Relaxed structures from a DFT study of interstitial Be at the As core of the 90° Shockley partial in GaAs (F-43m)

They can include metastable forms and reference structures, such as a clean host or a free molecule. Learned potentials proposed many of the starting structures, and made any amorphous part.

The defect in the dipole's cell (As288BeGa288, charge +2), relaxed in r2SCAN:
577
Lattice="19.6274 -19.6999 0.0151 21.968 19.6999 -0.0305 0 0 16.0337" pbc="T T T"
Ga 22.726 -16 0.009
As 15.682 -13.53 0.01
As 22.623 -13.542 0.007
Ga 18.005 -12.709 0.011
As 10.983 -10.249 0.021
As 17.97 -10.249 0.007
Ga 27.172 -9.457 0.002
Ga 20.288 -9.435 0.006
As 20.321 -6.975 0.006
As 27.172 -7.001 0
Ga 22.632 -6.151 0.005
Ga 8.598 -6.115 0.017
Ga 15.704 -6.138 0
As 8.504 -3.66 0.016
As 22.756 -3.69 0.001
Ga 3.812 -2.866 0.013
Ga 18.188 -2.866 0.001
Ga 25.062 -2.848 -0.003
As 18.532 -0.422 0
Ga 1.108 0.416 0.021
As 35.448 2.827 0
As 21.138 2.873 -0.004
As 14.359 2.998 -0.01
Ga 16.64 3.745 0
Ga 23.465 3.714 -0.005
Ga 37.764 3.715 -0.014
As 30.602 6.11 0.031
As 16.712 6.182 0.006
As 23.58 6.166 -0.002
Ga 19.005 6.988 -0.002
Ga 25.909 6.98 0.002
Ga 32.941 6.964 0
As 12.139 9.414 -0.003
As 19.027 9.435 0.004
As 25.948 9.439 -0.001
Ga 14.445 10.184 0.027
Ga 21.325 10.264 -0.006
Ga 28.274 10.264 0.01
As 21.283 12.719 -0.009
As 28.248 12.726 -0.006
Ga 16.707 13.459 -0.01
Ga 23.588 13.544 -0.013
As 23.472 15.999 -0.023
Ga 29.465 -6.253 0.09
As 3.447 -0.416 0.076
Ga 7.908 0.392 0.057
Ga 30.583 3.628 0.088
As 14.421 12.629 0.1
Ga 31.898 -2.954 0.279
Ga 13.887 0.615 0.268
As 32.445 -0.582 0.74
Ga 11.643 0.603 1.302
As 34.735 -0.603 1.753
Ga 12.181 -6.049 1.942
As 12.243 -3.568 1.851
As 28.8 -0.475 1.939
Ga 24.313 0.436 1.939
As 10.969 2.927 1.894
Ga 8.7 6.994 1.947
As 16.985 -16.813 2.01
Ga 19.292 -15.984 2.014
As 19.172 -13.533 2.011
As 26.043 -13.513 1.989
Ga 14.477 -12.739 2.016
Ga 21.477 -12.718 2.009
As 14.469 -10.259 2.008
As 21.437 -10.262 2.007
As 28.3 -10.269 1.995
Ga 30.605 -9.53 2.013
Ga 9.819 -9.385 2.029
Ga 16.803 -9.43 2.014
Ga 23.735 -9.44 2.01
As 30.621 -7.095 2.037
As 16.841 -6.963 2.019
As 23.761 -6.985 2.006
As 9.831 -6.896 2.016
Ga 19.175 -6.15 2.012
Ga 26.058 -6.183 2.015
As 5.024 -3.67 2.025
As 19.305 -3.69 2.017
As 26.157 -3.725 1.988
Ga 35.113 -3.02 2.018
Ga 21.636 -2.853 2.004
Ga 14.685 -2.809 1.979
As 21.966 -0.406 1.985
Ga 17.498 0.411 2.031
Ga 39.277 0.437 1.971
As 4.237 2.868 1.998
As 17.715 2.868 2.004
As 24.632 2.878 1.988
Ga 34.165 3.583 2.008
Ga 6.492 3.744 1.96
Ga 20.015 3.699 2.004
Ga 27.001 3.677 2
Ga 13.21 3.815 1.966
As 27.088 6.142 2.001
As 34.104 6.079 1.994
As 13.269 6.239 1.999
As 20.127 6.154 2.003
Ga 29.436 6.95 2.041
Ga 15.576 6.974 2.01
Ga 22.434 6.989 2.003
As 15.585 9.413 2.031
As 22.473 9.446 2.002
As 29.464 9.434 2.014
Ga 17.876 10.237 2.008
Ga 24.788 10.273 2.001
As 17.836 12.687 2.01
As 24.762 12.732 1.995
Ga 20.123 13.525 1.995
Ga 27.081 13.57 2.001
As 19.994 15.978 1.976
Ga 22.28 16.817 1.975
As 21.958 19.273 1.984
Ga 32.899 -6.3 2.133
Ga 28.436 -2.913 2.053
Ga 7.346 -2.794 2.063
As 15.21 -0.399 2.059
Ga 4.648 0.419 2.064
As 31.709 2.785 2.141
As 7.03 -0.341 2.201
As 32.865 -3.871 2.267
Ga 31.036 0.421 2.472
As 11.755 -0.363 3.631
Ga 11.192 -2.753 3.912
As 38.082 -0.427 3.914
Ga 27.642 0.404 3.904
Ga 35.711 0.432 3.892
Ga 9.857 3.79 3.923
As 9.845 6.225 3.942
As 20.44 -16.825 4.017
Ga 22.733 -15.999 4.02
As 15.68 -13.538 4.014
As 22.617 -13.548 4.014
Ga 18.004 -12.715 4.014
Ga 24.907 -12.731 4.008
As 10.984 -10.258 4.026
As 17.973 -10.257 4.012
As 24.86 -10.282 4.008
Ga 27.151 -9.491 4.003
Ga 13.308 -9.384 4.005
Ga 20.29 -9.441 4.011
As 27.152 -7.053 4.01
As 20.326 -6.983 4.01
As 13.326 -6.896 3.982
Ga 29.453 -6.342 4.026
Ga 22.634 -6.153 4.009
Ga 15.682 -6.107 4.021
Ga 8.675 -6.001 4.027
As 29.473 -3.926 3.998
As 36.242 -3.766 4.033
As 22.763 -3.698 4
As 15.78 -3.641 4.03
As 8.7 -3.494 4.03
Ga 3.783 -2.879 4.016
Ga 25.071 -2.868 4.001
Ga 18.161 -2.847 4.019
As 3.442 -0.424 4.016
As 25.345 -0.419 3.972
Ga 1.128 0.421 3.994
Ga 14.052 0.393 4.045
Ga 20.867 0.425 4.025
As 28.151 2.825 4.02
As 14.284 2.869 3.954
As 21.152 2.874 4.004
As 35.422 2.867 3.997
As 7.573 2.993 3.989
Ga 16.578 3.679 4.002
Ga 23.48 3.708 3.997
Ga 37.763 3.707 3.978
As 16.681 6.136 4.013
As 23.595 6.167 4.001
Ga 12.133 7.005 4.003
Ga 18.979 6.959 4.006
Ga 25.924 6.99 4.003
Ga 32.944 6.951 4.008
As 12.13 9.436 4.013
As 19.012 9.413 4.007
As 25.971 9.458 4.001
Ga 14.439 10.186 4.04
Ga 21.31 10.251 4.005
Ga 28.302 10.304 4.01
As 21.272 12.707 4
As 28.308 12.786 3.999
Ga 16.695 13.484 4.021
Ga 23.575 13.533 3.995
As 23.45 15.986 3.983
Ga 18.858 16.823 3.98
As 18.522 -0.404 4.075
Ga 30.568 3.624 4.135
As 30.597 6.105 4.074
As 14.429 12.619 4.088
Ga 31.672 -3.026 4.26
Ga 8.069 0.602 4.287
As 31.155 -0.63 4.778
Ga 10.307 0.592 5.326
As 28.852 -0.619 5.766
As 34.78 -0.474 5.928
Ga 39.258 0.425 5.929
As 10.94 2.917 5.905
As 16.963 -16.822 6.016
Ga 19.278 -15.995 6.02
As 19.162 -13.541 6.021
As 26.041 -13.511 6.024
Ga 14.515 -12.695 6.018
Ga 21.47 -12.726 6.019
As 21.429 -10.269 6.018
As 28.306 -10.269 6.001
As 14.488 -10.23 6.005
Ga 30.603 -9.495 6.029
Ga 9.82 -9.39 6.03
Ga 16.819 -9.42 6.015
Ga 23.727 -9.449 6.009
As 30.606 -7.061 6.04
As 16.856 -6.962 6.009
As 23.75 -6.997 6.013
As 9.83 -6.901 6.028
Ga 26.047 -6.205 6.011
Ga 12.177 -6.051 6.007
Ga 19.187 -6.15 6.013
As 26.126 -3.759 6.011
As 4.997 -3.7 6.013
As 19.323 -3.695 6.009
As 12.23 -3.565 6.004
Ga 28.415 -3.017 5.978
Ga 21.656 -2.86 6.01
Ga 35.084 -2.934 6.016
Ga 7.306 -2.814 6.013
As 21.987 -0.415 6.018
Ga 24.3 0.444 5.997
As 4.233 2.873 6.012
As 17.693 2.864 6.011
As 24.618 2.885 6.008
Ga 6.497 3.747 6.018
Ga 13.229 3.704 5.969
Ga 20.008 3.689 6.004
Ga 26.973 3.697 5.999
Ga 34.242 3.703 6.038
As 20.121 6.147 6.008
As 13.257 6.157 5.989
As 27.078 6.157 6.012
As 34.159 6.161 6.011
Ga 8.705 6.988 5.962
Ga 15.553 6.951 6.017
Ga 22.432 6.978 6.004
Ga 29.42 6.978 6.05
As 15.576 9.397 6.039
As 22.469 9.435 6.006
As 29.458 9.453 6.023
Ga 17.87 10.218 6.011
Ga 24.784 10.258 6.004
As 17.842 12.666 6.011
As 24.752 12.716 5.998
Ga 20.122 13.531 6.002
Ga 27.068 13.547 5.996
As 20.007 15.988 5.988
Ga 22.291 16.827 5.989
As 21.977 19.285 5.964
Ga 32.898 -6.291 6.095
Ga 14.64 -2.78 6.056
As 6.749 -0.405 6.093
Ga 4.469 0.41 6.054
Ga 17.321 0.419 6.071
As 32.873 -3.857 6.177
As 14.93 -0.33 6.196
As 31.912 2.836 6.152
Ga 32.561 0.463 6.454
As 10.198 -0.39 7.636
Ga 10.815 -2.777 7.912
As 25.503 -0.417 7.94
Ga 27.887 0.426 7.896
Ga 35.939 0.402 7.88
Ga 9.871 3.76 7.924
As 20.432 -16.826 8.026
Ga 22.724 -16.001 8.026
As 15.683 -13.527 8.026
As 22.622 -13.543 8.023
Ga 18.006 -12.707 8.027
Ga 24.903 -12.688 8.015
As 10.983 -10.248 8.038
As 17.971 -10.248 8.024
As 24.873 -10.242 8.015
Ga 27.173 -9.45 7.999
Ga 13.317 -9.412 8.014
Ga 20.289 -9.434 8.022
As 20.323 -6.974 8.023
As 27.195 -6.998 8.012
As 13.357 -6.94 7.99
Ga 22.635 -6.151 8.017
Ga 29.491 -6.209 8.023
Ga 8.597 -6.116 8.033
Ga 15.705 -6.137 8.016
As 36.231 -3.794 7.999
As 8.503 -3.66 8.032
As 15.833 -3.682 8.01
As 22.77 -3.691 8.021
As 29.575 -3.75 8.021
Ga 3.811 -2.867 8.031
Ga 18.191 -2.866 8.015
Ga 25.085 -2.855 8.009
As 18.534 -0.422 8.016
As 38.229 -0.433 7.964
Ga 1.108 0.416 8.038
Ga 20.85 0.426 7.999
As 35.45 2.833 8.019
As 7.628 2.873 7.998
As 21.139 2.873 8.012
As 28.185 2.86 7.985
As 14.358 3 8.007
Ga 16.639 3.747 8.016
Ga 23.466 3.712 8.009
Ga 37.765 3.718 8.004
As 30.603 6.111 8.048
As 9.839 6.196 7.96
As 16.711 6.184 8.021
As 23.581 6.165 8.013
Ga 12.136 6.966 7.989
Ga 19.003 6.989 8.014
Ga 25.91 6.978 8.016
Ga 32.942 6.966 8.016
As 12.135 9.401 7.998
As 19.025 9.437 8.018
As 25.948 9.437 8.014
Ga 14.43 10.196 8.042
Ga 21.322 10.265 8.01
Ga 28.273 10.264 8.027
As 21.282 12.72 8.006
As 28.247 12.726 8.01
Ga 16.695 13.465 8.006
Ga 23.587 13.544 8.004
As 23.471 15.999 7.995
Ga 18.855 16.804 7.994
As 3.446 -0.417 8.094
Ga 7.907 0.391 8.074
Ga 30.585 3.629 8.1
As 14.409 12.64 8.082
Ga 31.876 -2.996 8.223
Ga 13.887 0.616 8.285
As 32.436 -0.617 8.733
Ga 11.643 0.602 9.319
As 34.725 -0.605 9.757
As 12.242 -3.568 9.867
Ga 24.316 0.436 9.947
As 10.969 2.927 9.911
As 16.985 -16.813 10.028
Ga 19.293 -15.984 10.032
As 19.172 -13.532 10.028
As 26.042 -13.513 10.003
Ga 14.478 -12.738 10.032
Ga 21.477 -12.717 10.025
As 14.469 -10.258 10.025
As 21.437 -10.261 10.023
As 28.299 -10.27 9.998
Ga 30.604 -9.532 10.002
Ga 9.819 -9.385 10.046
Ga 16.804 -9.43 10.03
Ga 23.736 -9.439 10.02
As 30.617 -7.096 9.999
As 16.841 -6.962 10.035
As 23.761 -6.984 10.021
As 9.831 -6.895 10.033
Ga 26.06 -6.183 10.003
Ga 19.176 -6.15 10.027
Ga 12.181 -6.049 9.959
As 5.024 -3.67 10.043
As 19.305 -3.69 10.032
As 26.166 -3.723 10.028
Ga 35.118 -3.017 10.012
Ga 21.637 -2.852 10.015
Ga 28.441 -2.892 9.969
Ga 14.684 -2.809 9.994
As 28.795 -0.455 9.975
As 21.968 -0.406 10.001
Ga 17.498 0.411 10.046
Ga 39.277 0.436 9.985
As 4.237 2.868 10.015
As 17.715 2.868 10.02
As 24.632 2.878 10.003
Ga 34.168 3.585 10.024
Ga 6.492 3.744 9.975
Ga 20.016 3.699 10.019
Ga 27.001 3.679 10.012
Ga 13.21 3.814 9.987
As 27.088 6.144 10.016
As 34.104 6.08 10.011
As 13.27 6.237 10.017
As 20.128 6.154 10.018
Ga 8.699 6.993 9.958
Ga 15.576 6.974 10.026
Ga 22.434 6.989 10.018
As 15.586 9.414 10.038
As 22.473 9.446 10.016
As 29.464 9.435 10.031
Ga 17.877 10.235 10.024
Ga 24.789 10.272 10.017
As 17.837 12.685 10.019
As 24.763 12.732 10.011
Ga 20.124 13.524 10.012
Ga 27.082 13.57 10.017
As 20.001 15.977 10
Ga 22.285 16.817 9.998
As 21.958 19.273 10.002
Ga 32.897 -6.314 10.123
Ga 7.346 -2.794 10.08
As 15.21 -0.399 10.075
Ga 4.648 0.419 10.081
Ga 29.435 6.95 10.057
As 32.867 -3.881 10.239
As 7.03 -0.341 10.219
As 31.712 2.785 10.155
Ga 31.046 0.419 10.45
As 11.756 -0.364 11.649
Ga 11.192 -2.753 11.928
As 38.078 -0.427 11.929
Ga 27.63 0.425 11.921
Ga 35.703 0.423 11.891
Ga 9.858 3.79 11.939
As 20.441 -16.824 12.034
Ga 22.734 -15.999 12.037
As 15.679 -13.54 12.031
As 22.617 -13.548 12.03
Ga 18.004 -12.716 12.03
Ga 24.907 -12.733 12.022
As 10.983 -10.258 12.043
As 17.972 -10.258 12.029
As 24.856 -10.284 12.023
Ga 27.148 -9.5 12.001
Ga 13.308 -9.384 12.021
Ga 20.29 -9.441 12.027
As 27.123 -7.06 12.022
As 20.325 -6.983 12.026
As 13.325 -6.897 11.999
Ga 29.423 -6.39 11.962
Ga 22.632 -6.152 12.021
Ga 15.681 -6.107 12.037
Ga 8.676 -6.001 12.044
As 29.472 -3.934 12.043
As 36.233 -3.775 12.035
As 22.753 -3.696 12.019
As 15.779 -3.641 12.046
As 8.701 -3.494 12.047
Ga 3.786 -2.878 12.035
Ga 25.054 -2.858 12.012
Ga 18.158 -2.846 12.033
As 3.443 -0.424 12.034
As 25.339 -0.412 11.991
Ga 1.129 0.421 12.01
Ga 20.865 0.425 12.038
As 28.144 2.839 12.041
As 14.285 2.867 11.972
As 21.151 2.874 12.019
As 35.421 2.861 12.014
As 7.574 2.994 12.005
Ga 16.579 3.678 12.018
Ga 23.479 3.709 12.011
Ga 37.763 3.705 11.995
As 16.683 6.134 12.027
As 9.844 6.227 11.956
As 23.595 6.168 12.016
Ga 12.134 7 12.02
Ga 18.982 6.957 12.022
Ga 25.924 6.992 12.018
Ga 32.944 6.951 12.025
As 12.138 9.445 12.01
As 19.015 9.411 12.022
As 25.971 9.459 12.017
Ga 21.313 10.25 12.021
Ga 28.302 10.304 12.026
As 21.275 12.705 12.015
As 28.308 12.786 12.016
Ga 16.709 13.474 12.034
Ga 23.578 13.532 12.012
As 23.454 15.986 12.003
Ga 18.856 16.824 11.999
As 18.521 -0.404 12.091
Ga 14.053 0.392 12.063
Ga 30.565 3.624 12.146
As 30.597 6.104 12.09
Ga 14.455 10.173 12.055
As 14.438 12.61 12.076
Ga 31.709 -2.962 12.193
Ga 8.069 0.603 12.304
As 31.159 -0.609 12.785
Ga 10.308 0.592 13.343
As 28.858 -0.588 13.783
As 34.77 -0.474 13.941
Ga 39.257 0.425 13.944
As 10.94 2.918 13.921
As 16.964 -16.822 14.032
Ga 19.279 -15.995 14.036
As 19.162 -13.541 14.038
As 26.043 -13.505 14.041
Ga 14.514 -12.697 14.035
Ga 21.47 -12.727 14.036
As 21.428 -10.269 14.035
As 28.291 -10.258 14.018
As 14.487 -10.232 14.022
Ga 30.607 -9.585 14.039
Ga 23.727 -9.451 14.026
Ga 9.82 -9.39 14.047
Ga 16.818 -9.422 14.031
As 16.855 -6.963 14.026
As 23.743 -6.997 14.03
As 9.83 -6.901 14.045
Ga 19.185 -6.15 14.029
Ga 26.038 -6.208 14.028
Ga 12.177 -6.051 14.024
Be 30.604 -4.693 14.008
As 26.097 -3.762 14.028
As 5 -3.7 14.031
As 19.314 -3.695 14.025
As 12.23 -3.565 14.021
Ga 28.353 -2.956 13.991
Ga 21.643 -2.858 14.026
Ga 35.118 -2.917 14.017
Ga 7.308 -2.814 14.03
As 21.981 -0.413 14.034
Ga 24.291 0.451 14.014
As 4.235 2.876 14.029
As 17.694 2.864 14.028
As 24.614 2.89 14.025
Ga 6.501 3.75 14.035
Ga 13.23 3.703 13.986
Ga 20.009 3.688 14.021
Ga 26.967 3.707 14.018
As 20.123 6.147 14.026
As 13.258 6.158 14.007
As 27.076 6.164 14.031
As 34.157 6.158 14.028
Ga 15.558 6.944 14.034
Ga 8.71 6.985 13.979
Ga 22.433 6.977 14.021
As 22.47 9.435 14.023
As 29.458 9.453 14.039
Ga 17.879 10.213 14.028
Ga 24.786 10.258 14.021
As 17.847 12.662 14.027
As 24.753 12.716 14.015
Ga 20.127 13.529 14.018
Ga 27.07 13.547 14.013
As 20.003 15.986 14.004
Ga 22.291 16.827 14.006
As 21.976 19.286 13.98
As 30.602 -7.022 14.055
Ga 32.976 -6.347 14.118
Ga 14.64 -2.781 14.073
As 6.75 -0.404 14.11
Ga 4.471 0.412 14.071
Ga 17.322 0.419 14.088
Ga 34.241 3.7 14.054
Ga 29.419 6.979 14.066
As 15.583 9.391 14.057
As 32.823 -3.867 14.213
As 14.931 -0.331 14.214
As 31.908 2.836 14.168
Ga 32.558 0.467 14.484
As 10.198 -0.39 15.653
Ga 10.816 -2.777 15.929
Ga 27.869 0.436 15.932
Ga 35.939 0.395 15.903
Ga 9.872 3.76 15.941
As 20.433 -16.826 16.043
Ga 24.904 -12.689 16.035
As 24.871 -10.242 16.034
Ga 13.317 -9.413 16.031
As 13.356 -6.941 16.007
As 36.205 -3.799 16.019
As 15.832 -3.682 16.028
As 29.589 -3.748 16.006
As 25.492 -0.413 15.956
As 38.229 -0.434 15.98
Ga 20.847 0.427 16.018
As 7.629 2.875 16.015
As 28.181 2.865 16
As 9.839 6.199 15.979
Ga 12.135 6.964 16.005
Ga 18.843 16.804 16.003
